Calculated properties

Q: What does r²SCAN give for Cr₄GaZnSe₈ (F4̄3m) (remark: metallic, and in good metals electrons carry most of the heat)?
A: The K/μ is 2.27, the speed of longitudinal sound waves is 4.50 km/s, the transverse speed of sound is 2.37 km/s, the Debye velocity is 2.65 km/s, the characteristic Debye temperature Θ is 285 K and the amorphous limit of the lattice thermal conductivity is 0.67 W/m·K.

Q: What does r²SCAN give for RhBi₂AgO₆ (R3)?
A: The K/μ is 3.71, the speed of longitudinal sound waves is 4.25 km/s, the transverse speed of sound is 1.89 km/s, the Debye velocity is 2.13 km/s, the characteristic Debye temperature Θ is 263 K and the amorphous limit of the lattice thermal conductivity is 0.77 W/m·K.

Q: What does r²SCAN give for BaRuZn3 (Pm-3m) (remark: metallic, and in good metals electrons carry most of the heat)?
A: The K/μ is 2.52, the speed of longitudinal sound waves is 4.09 km/s, the transverse speed of sound is 2.09 km/s, the Debye velocity is 2.34 km/s, the characteristic Debye temperature Θ is 245 K and the amorphous limit of the lattice thermal conductivity is 0.57 W/m·K.

Task: estimate the r²SCAN result for Cs6Bi4O9 (P-1).
Answer: K/μ 2.53, speed of longitudinal sound waves 2.31 km/s, transverse speed of sound 1.18 km/s, Debye velocity 1.32 km/s, characteristic Debye temperature Θ 133 K and amorphous limit of the lattice thermal conductivity 0.30 W/m·K

Task: estimate the r²SCAN+U result for NiP2O6 (C2/c).
Answer: K/μ 1.64, speed of longitudinal sound waves 7.09 km/s, transverse speed of sound 4.11 km/s, Debye velocity 4.56 km/s, characteristic Debye temperature Θ 609 K and amorphous limit of the lattice thermal conductivity 1.7 W/m·K

Q: What does r²SCAN give for NiSiAsP₂ (Cm) (remark: metallic, and in good metals electrons carry most of the heat)?
A: The K/μ is 1.82, the speed of longitudinal sound waves is 6.59 km/s, the transverse speed of sound is 3.71 km/s, the Debye velocity is 4.13 km/s, the characteristic Debye temperature Θ is 485 K and the amorphous limit of the lattice thermal conductivity is 1.2 W/m·K.

Task: estimate the r²SCAN result for DyAsO4 (I41/amd).
Answer: K/μ 2.37, speed of longitudinal sound waves 5.97 km/s, transverse speed of sound 3.11 km/s, Debye velocity 3.48 km/s, characteristic Debye temperature Θ 440 K and amorphous limit of the lattice thermal conductivity 1.2 W/m·K

Q: What does r²SCAN give for Y3NiIn2Ga3 (P-62m) (remark: metallic, and in good metals electrons carry most of the heat)?
A: The K/μ is 1.76, the speed of longitudinal sound waves is 4.45 km/s, the transverse speed of sound is 2.53 km/s, the Debye velocity is 2.81 km/s, the characteristic Debye temperature Θ is 302 K and the amorphous limit of the lattice thermal conductivity is 0.69 W/m·K.